{"compound": "monoclinic HfO2", "space_group": "P21/c", "system": "Ti on Hf's site next to Zr on Hf's site, charge -1, spin 1/2, about C1 symmetry, nucleus: Ti with 7 O at 2.03 to 2.32 Å, part of the defect and with the most spin", "method": "r2SCAN on HSE06 geometries", "net unpaired spin inside the atomic Voronoi polyhedron [electrons]": 0.879}
{"compound": "monoclinic zirconium dioxide", "system": "point defect Si_{Zr}, charge -1, C1 symmetry, local vibrational mode: the highest of 2, mainly a stretch of O-Si", "method": "PBEsol at r2SCAN's lattice", "remark": "its lab check passed, but had no case like this", "ν_harm [1/cm]": 818}
{"compound": "a-InGaO (In:Ga = 1:1)", "system": "O atom (bonded to 4 In; 3.24 Å from the defect) at an O vacancy (charge +2; the missing O was bonded to 3 In; nearest metals In at 2.7 Å, In at 2.7 Å, Ga at 2.8 Å, In at 2.9 Å and In at 3.2 Å)", "method": "LAK on r2SCAN geometries", "remark": "such values missed their lab check; a learned potential made the glass", "C_Q(¹⁷O) [MHz]": -2.02}
{"compound": "C", "space_group": "Fd-3m", "system": "Be on C's site next to a vacancy of C, charge -3, spin 1/2, about Cs symmetry, nucleus: C with 4 C at 1.54 to 1.56 Å, 2.48 Å from the atom with the most spin, mean of 2 alike", "method": "hybrid DFT (HSE06)", "carbon-13 contact hyperfine coupling [MHz]": 17.4, "b(¹³C) (where A∥ = a + 2b) [MHz]": 2.28, "net unpaired spin inside the atomic Voronoi polyhedron [electrons]": 0.017, "net s-electron spin within the atom's projector augmented-wave sphere [electrons]": 0.003, "p-orbital spin population in the atom's PAW sphere [electrons]": 0.011}
{"compound": "magnesium-doped Hf0.5Zr0.5O2 in the polar Pca2_1 phase, Mg on 6.25% of cation sites with compensating V_O on 3.12% of O sites", "system": "Hf15Zr15Mg2O62 SQS supercell, one configuration, matched to the polar phase's (111) plane at -2% biaxial strain, own lowest-energy orientation", "method": "HSE06 on r2SCAN+rVV10 geometries", "remark": "not checked against measurements", "computed VBM–CBM gap (counting any defect levels) [eV]": 5.4}
{"compound": "fluorinated wurtzite ZnO(0001), with 5.6 bridging F per nm²", "system": "band of the symmetric Zn-F stretch of F bonded to three Zn (6 modes per cell), lateral cell size 1.1 nm²", "method": "r2SCAN+rVV10", "remark": "such values missed their lab check in r2SCAN+rVV10; the slab has an unscreened polarization field; less sure, as it couples to atoms that were held", "mean harmonic wavenumber weighted by IR intensity [1/cm]": 365}
{"compound": "solid Co(C7H10N2)2(C8H5F3NO)2 (C7H10N2 has SMILES CN(C)c1ccncc1, C8H5F3NO has SMILES [O-]C(=Cc1ccccn1)C(F)(F)F)", "system": "P-1 molecular crystal with 1 formula unit in the primitive unit cell", "method": "r2SCAN-D4//rev-vdW-DF2", "remark": "the same calculation in rev-vdW-DF2 missed its lab check on differences between like compounds; melting and decomposition are ignored; this method overstates metal-organics' vapor pressures, on average over tenfold; a free molecule has an imaginary mode; a very soft mode may overstate the entropy and pressure", "log₁₀[p_vap(25 °C)/Pa]": -15.2, "log₁₀[p_vap(275 °C)/Pa]": 1.6, "log₁₀[p_vap(325 °C)/Pa]": 3.3, "log₁₀[p_vap(375 °C)/Pa]": 4.7, "subl. temp. (VP = 1 mmHg) [K]": 562}
{"compound": "CH3CH2OH* dissociation to CH3CH2O* + H* on PF3/Ru(0001) with 2.9 PF3 species/nm²", "system": "simulation cell of 1.02 nm² in the surface plane", "method": "RPBE//rev-vdW-DF2", "remark": "not checked against measurements", "reaction energy E_rxn, non-interacting separate adsorbates [eV]": -0.40}
{"compound": "the gas-phase ligand exchange Ru(dmpd)2 + AlCl3 → Ru(dmpd)Cl + Al(dmpd)Cl2", "system": "dmpd: 2,4-dimethylpentadienyl", "method": "transition-state theory with Eckart tunneling on ωB97M-V//ωB97X-D3(BJ)", "remark": "not checked against measurements; in ωB97M-V at 300 °C it's limited by the products' separation, so only an upper bound; overstated, as the saddle lies below the reactants", "log₁₀ reaction probability per collision (100 °C, high-pressure limit)": -16.8, "log₁₀ reaction probability per collision (200 °C, high-pressure limit)": -12.8, "log₁₀ reaction probability per collision (300 °C, high-pressure limit)": -10.2, "log₁₀ reaction probability per collision (400 °C, high-pressure limit)": -8.4}
{"compound": "reaction Rh(cyclo[CH2CHCHCHCHCH])(EtCp)* → Rh(EtCp)* + cyclo[CH2CHCHCHCHCH]* on Rh(100)", "method": "harmonic transition-state theory on r2SCAN+rVV10//rev-vdW-DF2", "remark": "the same calculation in rev-vdW-DF2 missed its lab check on barriers; the barrier may be far too high, as the path may not begin at the reactant's lowest pose", "log10 of the reverse rate coefficient in s⁻¹ per surface site at 300 °C, for unit coverages of the reacting species": 7.3}
{"compound": "Si transport along the Σ5 (001) twist grain boundary in fcc Al", "method": "DFT-PBEsol", "remark": "the same calculation in r2SCAN missed its lab check", "excess energy of Si on a substitutional site over the most favorable Si configuration there [eV]": 0.00, "relative energy of the substitutional Si–vacancy pair on Al sites, referenced to the most stable Si state there [eV]": 0.55, "energy difference between the Si interstitial or interstitialcy and the most stable state of Si there [eV]": 0.68}
{"compound": "ordered In0.5Ga0.5As", "system": "In primary knock-on atom (PKA), ZB with CuAu ordering, 4 As nearest neighbours, 144-atom cell, 0 K, PKA direction ~3° off [111], 2° off the nearest-neighbour bond, straight-line miss distance 0.1 Å at the As atom 2.6 Å ahead, single run at 10.9 eV", "method": "r2SCAN molecular dynamics", "distance between the recoiling atom and its original site 834.62 fs into the recoil [Å]": 0.52}
{"compound": "N-decorated O vacancy near the interface of amorphous SiO2 on amorphous InGaZnO4", "system": "5.6 Å into the a-SiO2 from interface 1", "method": "TASK", "remark": "one site in one model; one charge is only metastable; the passivant doesn't stay bonded at the defect; includes a wider rearrangement of the stack; an unsure charge correction; the same calculation in HSE06 missed its lab check", "(+4/+3) charge transition level above the VBM of amorphous InGaZnO4 [eV]": -0.77}
{"compound": "cubic hafnium carbide (HfC)", "space_group": "Fm-3m", "system": "Sb impurity, Δμi ≤ 0 and vacancy E_f ≥ 0 as the only bounds on the rich limits, no limits from other compounds", "method": "RPBE on r2SCAN geometries", "remark": "not checked against measurements", "equilibrium Ea for interstitial diffusion from the ground-state site, Hf-rich [eV]": 8.91, "equilibrium Ea for interstitial diffusion from the ground-state site, C-rich [eV]": 9.12}
{"compound": "the reaction cyclo[C(CH2CH3)(O)CHCCHCH]* → cyclo[C(CH2CH3)(O)CHCCCH]* + H* on Ir(100)", "method": "harmonic transition-state theory on r2SCAN+rVV10//rev-vdW-DF2", "remark": "the same calculation in rev-vdW-DF2 missed its lab check on barriers", "log10 of the forward rate constant in s⁻¹ at 200 °C": 9.2, "log10 of the forward rate constant in s⁻¹ at 300 °C": 9.9, "log10 of the forward rate constant in s⁻¹ at 400 °C": 10.4, "log10 of the reverse rate coefficient in s⁻¹ per surface site at 300 °C, for unit coverages of the reacting species": 7.6}
{"compound": "the reaction MoO2F2* → MoOF2* + O* on Mo(110) precovered with 7.1 CH3 per nm²", "system": "1.12 nm² cell", "method": "r2SCAN+rVV10//rev-vdW-DF2", "remark": "the same calculation in rev-vdW-DF2 missed its lab check on clean surfaces' barriers; the clean surface was searched harder than the layer", "change in transition-state energy from the clean surface, with both energies relative to the gas [eV]": 1.69}